Ti9Al3C2N (space group P-3m1, no. 164), -3.6% biaxial (10-10) strain at constant perpendicular cell length; rMS-RPBEl; average DOS within approximately ±0.4 eV of the Fermi level 0.664 states/eV per atom
UPd2Ge2 (space group I4/mmm, no. 139); DFT (LDA); average DOS within approximately ±0.4 eV of the Fermi level 1.656 states/eV per atom; largest atomic spin magnetic moment 1.931 Bohr magnetons; vs experiment: ordered moment = 2 μB (ThCr2Si2 type, for U)
Mn3NbZn8 (space group P3m1, no. 156), 10 GPa; SOGGA; average DOS within approximately ±0.4 eV of the Fermi level 0.554 states/eV per atom; spin polarization P close to the Fermi level -36.13 %; largest atomic spin magnetic moment 3.235 Bohr magnetons
Sc6SnTe4S (space group C2/m, no. 12), lattice fixed to that of Sc6GeTe4S; DFT-PBEsol; average DOS within approximately ±0.4 eV of the Fermi level 0.517 states/eV per atom
CsCrS2 (space group Immm), spins ferromagnetic; TM; average DOS within approximately ±0.4 eV of the Fermi level 0.524 states/eV per atom; spin polarization P close to the Fermi level 73.75 %; largest atomic spin magnetic moment 0.960 Bohr magnetons
Pb2IrO4 (space group P4/mmm, no. 123); vdW-DF2; average DOS within approximately ±0.4 eV of the Fermi level 0.784 states/eV per atom
PtCu15 (space group P-6m2, no. 187); rVV10; average DOS within approximately ±0.4 eV of the Fermi level 0.350 states/eV per atom
RuCoNiAl3 (space group P-3m1), P-3m1 order with 100% unlike pairs; DFT-PBEsol; average DOS within approximately ±0.4 eV of the Fermi level 0.431 states/eV per atom; ΔE relative to the P3m1 configuration -1.367 meV/atom
Hf3Ta2WN6 (space group P3m1, no. 156); PBEsol+SOC; average DOS within approximately ±0.4 eV of the Fermi level 0.324 states/eV per atom
VMoB3 (space group Amm2, no. 38), Amm2 ordering, 39% unlike pairs; DFT-HSE06; average DOS within approximately ±0.4 eV of the Fermi level 0.291 states/eV per atom
Pd6AlSb (space group Amm2); DFT-r2SCAN; average DOS within approximately ±0.4 eV of the Fermi level 0.432 states/eV per atom; ΔE relative to the P4/mmm configuration 2.757 meV/atom
V2MoO8 (space group C2/m, no. 12); DFT-PBEsol; average DOS within approximately ±0.4 eV of the Fermi level 0.163 states/eV per atom